Calculated properties

With DFT (PBEsol), we obtain for the band of the skeletal bend at CH bonded to two C and Ru (mixed with the bend of CH bonded to two C and Ru; skeletal bend at Ru bonded to five C and two O; the higher in wavenumber of 2 such; one mode per cell) at the reacting site before the step O-Ru(C5H5)* + H2O + H2O → O-Ru(OH)* + CpH + H2O (earlier: RuCp2 binds at O-H and loses Cp as CpH) on alpha-cristobalite SiO2 (101) surface carrying 4.9 × 10¹⁴ single silanols/cm² (1.6 nm² cell) (remark: not checked against measurements; rough, from few k-points) an IR intensity per cell summed over both in-plane directions of 14 km/mol.
With r2SCAN+rVV10, we obtain for the band of the rock of NH2 bonded to Si (4 modes per cell) at the reacting site before the step N-H* + MoO2Cl2 → N-MoO2Cl* + HCl on fully passivated Si(100)-2×1 with one NH2 on each dimer atom along one side of the row and one H on each along the other (1.2 nm² cell) (remark: not checked against measurements) a per-cell infrared absorption intensity for light polarized normal to the surface of 0.1 km/mol.